RPBE predicts that tungsten at the Σ9 (221)[1-10] symmetric tilt grain boundary in fcc rhodium (1 solute atom per 0.87 nm²) (remark: the same calculation in r2SCAN missed its lab check) has a solute binding energy at the most stable site relative to a substitutional site in bulk Rh, negative if bound of -0.15 eV.